Calculated properties

According to HSE06, trigonal Au₉CdIn₂ (P3̄m1) has a density of states within about 0.4 eV of the Fermi level of 0.254 states/eV per atom.
According to mBEEF, Na2BaSiS4 (I-42m) has a volume of 24.9 Å³/atom.
At the HSE06 level, tetragonal BaSb₂O₆ (P4/mmm) (ε_biax = +2% in the (001) plane) (remark: without LO-TO splitting) shows a top optical phonon of 936 cm-1.
At the BEEF-vdW level, tetragonal Ca₃In₂Al (P4/mmm) shows a volume of 28.3 Å³/atom.
At the WC level, cubic Co (Pm3̄n) shows a density of states within about 0.2 eV of the Fermi level of 1.209 states/eV per atom, a spin polarisation near the Fermi level of -76.05 % and a largest spin moment on one atom of 1.751 μB. In the lab, Co (phase not stated) shows an ordered moment of 1.71 μB (for Co, spin moment, 3d plus 4s, neutron diffraction).
According to SevenNet-l3i5 (machine-learned potential), NbB4 (P63/mmc) has a lowest optical phonon at the zone centre (negative if imaginary) of 93.07 cm⁻¹.
According to PBEsol, trigonal Au₂CrO₂ (P3̄m1) (ε_biax = -1% in the (0001) plane) (remark: doubtful: the k-mesh, or the interpolation on it, may be too coarse) has a net moment of 0.54 μB/atom.
According to SevenNet-0 (machine-learned potential), rhombohedral Hf₃ZrN₃ (R3m) has a volume of 13.5 Å³/atom.